With DFT (PBEsol), we obtain for a (0001)-oriented slab of MgAg3Zn3 (about 9 Å thick (on the ordered crystal's own axes), with Au for the outermost Ag) a work function of 4.60 eV.